DFT results

Q: What does rev-vdW-DF2 give for CoSi(100), Co/Si-terminated: cyclo[CH(SiI3)CHCHCHCH]* → cyclo[CH(SiI2)CHCHCHCH]* + I* (remark: this method missed its lab check; the barrier may be too low, as DFT didn't follow the whole path)?
A: The E_a from the adsorbed reactant is 0.19 eV and the transition-state energy relative to the gas-phase reactant is -2.14 eV.

Task: estimate the optB88-vdW//rev-vdW-DF2 result for CH3C(O)2CHC(CH3)O* dissociation to acac* and O* on Ru(10-11) (acac: acetylacetonate) (remark: the same calculation in rev-vdW-DF2 missed its lab check).
Answer: E_a from the adsorbed reactant 0.24 eV

Q: What does optB88-vdW//rev-vdW-DF2 give for the reaction Ir(cyclo[CCHCHCHCH])(CO)2* → Ir(CO)2* + cyclo[CCHCHCHCH]* on Si-terminated IrSi(011) (axes b < a < c) (remark: the same calculation in rev-vdW-DF2 missed its lab check)?
A: The E_a from the adsorbed reactant is 0.62 eV.

Q: What does RPBE//rev-vdW-DF2 give for CHCHCHCHCHO* → CHCHCHCHCO* + H* on Rh(111)?
A: The E_a from the adsorbed reactant is 0.35 eV.

Task: estimate the rev-vdW-DF2 result for the reaction SiH2OC(CH3)(CHC(CH3)(O))* → SiHOC(CH3)(CHC(CH3)(O))* + H* on Mo(321) (remark: this method missed its lab check).
Answer: E_a from the adsorbed reactant 0.14 eV

Q: What does RPBE//rev-vdW-DF2 give for the surface reaction NH_ads → H_ads + N_ads on the Si termination of PtSi(011) (cell parameters b < a < c) (remark: the surface itself rearranges)?
A: The E_a from the adsorbed reactant is 1.99 eV.

Task: estimate the rev-vdW-DF2 result for BH2* → BH* + H* on Ni(111) (remark: this method missed its lab check).
Answer: E_a from the adsorbed reactant 0.13 eV

Q: What does rev-vdW-DF2 give for the reaction cyclo[CH(SiCl2)CHCHCHCH]* → (Cp)* + SiCl2* on Si-terminated NiSi2(111) (remark: this method missed its lab check; a much lower path may exist)?
A: The E_a from the adsorbed reactant is 1.48 eV.

Task: estimate the optB88-vdW//rev-vdW-DF2 result for the surface reaction N(CH3)2(a) → CH3NCH2(a) + H(a) on the Si termination of TiSi(210) (unit cell axes b < c < a) (remark: the same calculation in rev-vdW-DF2 missed its lab check).
Answer: E_a from the adsorbed reactant 1.04 eV

Q: What does rev-vdW-DF2 give for the reaction HCl* → Cl* + H* on Si-terminated CoSi2(111) precovered with 8.1 Cl per nm² (slab cell with a surface area of 1.12 nm²) (remark: this method missed its lab check on clean surfaces' barriers; the surface itself rearranges; the barrier may be too high, as the path starts above the reactants' lowest state)?
A: The E_a from the adsorbed reactant is 1.78 eV and the reverse activation energy relative to the separately adsorbed products is 1.28 eV.

Q: What does r2SCAN+rVV10//rev-vdW-DF2 give for the reaction CHC* → CH* + C* on Al/Sc-terminated Al3Sc(111) (remark: the same calculation in rev-vdW-DF2 missed its lab check)?
A: The E_a from the adsorbed reactant is 1.29 eV.

Task: estimate the rev-vdW-DF2 result for the reaction Mo((CH3)3CN)2N* → Mo((CH3)3CN)N* + (CH3)3CN* on Mo/N-terminated β-Mo2N(001) (remark: this method missed its lab check; the program warned about an electronic state; the saddle has no imaginary mode on a rigid slab).
Answer: E_a from the adsorbed reactant 0.89 eV

Q: What does r2SCAN+rVV10//rev-vdW-DF2 give for the reaction CH2CHCO* → CHCHCO* + H* on Co(0001) (remark: the same calculation in rev-vdW-DF2 missed its lab check)?
A: The E_a from the adsorbed reactant is 0.55 eV.

Task: estimate the rev-vdW-DF2 result for the decomposition of surface-bound SiH3SiH to surface-bound SiH3 and SiH on silicon-terminated Mo5Si3(110) (remark: this method missed its lab check; the saddle is mainly another motion than the bond's breaking).
Answer: E_a from the adsorbed reactant 0.46 eV

Task: estimate the optB88-vdW//rev-vdW-DF2 result for CH2OH(a) → CH2(a) + OH(a), CoAl(110), Al/Co termination (remark: the same calculation in rev-vdW-DF2 missed its lab check).
Answer: E_a from the adsorbed reactant 0.09 eV

Task: estimate the r2SCAN+rVV10//rev-vdW-DF2 result for the reaction Sc(acac)2* → Sc(acac)* + acac* on Sc/Si-terminated ScSi(010) (axes c < a < b) (acac: acetylacetonate) (remark: the same calculation in rev-vdW-DF2 missed its lab check; the program warned about an electronic state; only an estimate, as no saddle converged).
Answer: E_a from the adsorbed reactant 2.19 eV

Task: estimate the rev-vdW-DF2 result for the reaction Ti(HF)NF* → TiNF* + HF* on N/Ti-terminated TiN(100) (remark: this method missed its lab check; freeing the products takes more than this barrier; a reactant or product has no intact minimum).
Answer: E_a from the adsorbed reactant 0.28 eV

Task: estimate the RPBE//rev-vdW-DF2 result for the surface reaction BO(ads) → B(ads) + O(ads) on Al-terminated Al3Ta(110).
Answer: E_a from the adsorbed reactant 1.57 eV

Task: estimate the optB88-vdW//rev-vdW-DF2 result for the reaction AlH2(Me-amd)* → AlH2* + Me-amd* on Al/Ni-terminated NiAl(110) (Me-amd: N,N'-dimethylacetamidinate) (remark: the same calculation in rev-vdW-DF2 missed its lab check).
Answer: E_a from the adsorbed reactant 0.64 eV and transition-state energy relative to the gas-phase reactant -1.40 eV

Q: What does optB88-vdW//rev-vdW-DF2 give for the reaction SiH2Cl2* → SiH2Cl* + Cl* on Si-terminated C54-TiSi2(111) precovered with 10.3 Cl per nm² (1.36 nm² cell) (remark: the same calculation in rev-vdW-DF2 missed its lab check on clean surfaces' barriers; the surface itself rearranges; the layer rearranges into a lower form than its reference; an adsorbed state may be short-lived; the layer has a lower arrangement that the search missed; counts from the reactant's rearranged layer; may include a further rebuilding of the surface; only an estimate, as no saddle converged)?
A: The E_a from the adsorbed reactant is 3.37 eV and the reverse activation energy relative to the separately adsorbed products is 3.14 eV.

Task: estimate the rev-vdW-DF2 result for the reaction COH* → OH* + C* on Si-terminated hexagonal MoSi2(10-11) (remark: this method missed its lab check).
Answer: E_a from the adsorbed reactant 0.69 eV

Task: estimate the r2SCAN+rVV10//rev-vdW-DF2 result for the reaction SiH2Cl* → SiHCl* + H* on Ni-terminated δ-Ni2Si(100) (axes b < a < c) (remark: the same calculation in rev-vdW-DF2 missed its lab check; the top lies below the separated reactants or products).
Answer: E_a from the adsorbed reactant 0.34 eV

Task: estimate the rev-vdW-DF2 result for loss of one H atom from adsorbed CHNH2 to the surface, forming CNH2* and H*, on Si-terminated Mo3Si(110) (remark: this method missed its lab check).
Answer: E_a from the adsorbed reactant 1.00 eV

Q: What does r2SCAN+rVV10//rev-vdW-DF2 give for the reaction Al(Me-amd)(C2H5)2* → Al(C2H5)2* + Me-amd* on Al-terminated RuAl(100) (Me-amd: N,N'-dimethylacetamidinate) (remark: the same calculation in rev-vdW-DF2 missed its lab check)?
A: The E_a from the adsorbed reactant is 0.96 eV and the transition-state energy relative to the gas-phase reactant is -1.14 eV.